DFT results

At the PBE+D3(BJ) level, ordered W0.75Mo0.25SeTe in Cm (+1.6% biaxial strain in the (100) plane) shows an energy relative to the unstrained cell of 6.042 meV/atom and a mean in-plane stress, positive in tension of 2.848 GPa. According to DFT (PBEsol), α-copper indium diselenide (-2% uniaxial strain along [001]) has an energy relative to the unstrained cell of 1.131 meV/atom and a uniaxial stress, positive in tension of -0.715 GPa. At the DFT (LDA) level, CSn3 in Pm (remark: doubtful: it includes the strain energy of another functional's geometry) shows an energy of formation of 0.55 eV per atom. At the DFT (LDA) level, Sr2NbSnO6 in Fm-3m (remark: doubtful: it includes the strain energy of another functional's geometry) shows an energy of formation of -2.85 eV per atom. At the GFN1-xTB (tight binding) level, In5NAs4 in I-4m2 shows a lowest optical phonon at the zone centre (negative if imaginary) of -25.78 cm⁻¹. At the PBE+D3(BJ) level, NbWS3Se in P3m1 shows a lattice constant a of 3.257 Å, a lattice constant c of 12.11 Å, a density of 6.744 g/cm³, a mean distance to the nearest neighbour of 2.456 Å, a shortest distance from Se to its first shell of neighbours of 2.539 Å and a longest distance from Se to its first shell of neighbours of 2.539 Å. According to DFT (PBE), 8H-zinc sulfide in P63mc (+4.5% uniaxial strain along [0001], other dimensions held) has a lowest optical phonon at the zone centre (negative if imaginary) of 33.06 cm⁻¹, a mean electronic relative permittivity of 6.007 and a long-wavelength refractive index (mean over directions) of 2.451. Experimentally, unstrained ZnS (phase not stated) has an electronic permittivity of 5.2 (optical dielectric constant) and a refractive index of 2.356 (Ag-activated). According to DFT (PBE), ordered Mg0.2Cd0.8Te in Imm2 (+3.6% biaxial strain in the (010) plane, other dimensions held) has a mean distance to the nearest neighbour of 2.904 Å, a shortest distance from Cd to its first shell of neighbours of 2.917 Å and a longest distance from Cd to its first shell of neighbours of 2.949 Å.